First-principles data

compound, case, method, remark, mean static electronic polarizability [Å³]
gaseous Co(EtCp)H, name: (ethylcyclopentadienyl)hydridocobalt, ωB97M-V without VV10//ωB97X-D3(BJ), not checked against measurements, 15.8
gaseous GaCl2I, name: dichloroiodogallium, ωB97M-V without VV10//ωB97X-D3(BJ), not checked against measurements, 13.4
gaseous OF, name: oxygen monofluoride, ωB97M-V without VV10//ωB97X-D3(BJ), not checked against measurements, 1.41
gaseous ZnCl2(PH3), name: dichloro(phosphine)zinc, ωB97M-V without VV10//ωB97X-D3(BJ), not checked against measurements, 12.2
gaseous SiCpH, name: (cyclopentadienyl)hydridosilicon, ωB97M-V without VV10//ωB97X-D3(BJ), not checked against measurements, 13.2
gaseous Sn(NH2)2, name: diamidotin, ωB97M-V without VV10//ωB97X-D3(BJ), not checked against measurements, 9.39
gaseous TaF5(NHMe2), name: (dimethylamine)pentafluorotantalum, ωB97M-V without VV10//ωB97X-D3(BJ), not checked against measurements, 11.2
gaseous GeMe3I, name: iodotrimethylgermane, ωB97M-V without VV10//ωB97X-D3(BJ), not checked against measurements, 15.7
gaseous YH(NHMe)2, name: hydridobis(methylamido)yttrium, ωB97M-V without VV10//ωB97X-D3(BJ), not checked against measurements, 13.5
gaseous Ga(tBu), name: (tert-butyl)gallium, ωB97M-V without VV10//ωB97X-D3(BJ), not checked against measurements, 13.9
gaseous AlMe2(StBu), name: (tert-butanethiolato)dimethylaluminium, ωB97M-V without VV10//ωB97X-D3(BJ), not checked against measurements, 18.7
gaseous BMe(NH3), name: ammine(methyl)boron, ωB97M-V without VV10//ωB97X-D3(BJ), not checked against measurements, 10.2
gaseous SiF3(NHMe), name: trifluoro(methylamino)silane, ωB97M-V without VV10//ωB97X-D3(BJ), not checked against measurements, 6.43
gaseous TaI, name: tantalum monoiodide, ωB97M-V without VV10//ωB97X-D3(BJ), not checked against measurements; a ground state's spin is unsure, 16.0
gaseous Rh(MeCp)(CO)2, name: dicarbonyl(methylcyclopentadienyl)rhodium, ωB97M-V without VV10//ωB97X-D3(BJ), not checked against measurements, 19.2
gaseous SO2Cl, name: chlorodioxosulfur, ωB97M-V without VV10//ωB97X-D3(BJ), not checked against measurements, 6.59
gaseous Sr(allyl)2, name: bis(allyl)strontium, ωB97M-V without VV10//ωB97X-D3(BJ), not checked against measurements, 17.5
gaseous GaHFCl, name: chlorofluorohydridogallium, ωB97M-V without VV10//ωB97X-D3(BJ), not checked against measurements, 6.12
gaseous MoCp2H2, name: bis(cyclopentadienyl)dihydridomolybdenum, ωB97M-V without VV10//ωB97X-D3(BJ), not checked against measurements, 20.5
gaseous TeO2(OH), name: hydroxodioxotellurium, ωB97M-V without VV10//ωB97X-D3(BJ), not checked against measurements, 7.13
gaseous SnH2Ph, name: dihydrido(phenyl)tin, ωB97M-V without VV10//ωB97X-D3(BJ), not checked against measurements, 17.5
gaseous BiO, name: bismuth monoxide, ωB97M-V without VV10//ωB97X-D3(BJ), not checked against measurements, 7.33
gaseous ZrO2, name: zirconium dioxide, ωB97M-V without VV10//ωB97X-D3(BJ), not checked against measurements, 5.88
gaseous GeF3Br, name: bromotrifluorogermane, ωB97M-V without VV10//ωB97X-D3(BJ), not checked against measurements, 7.16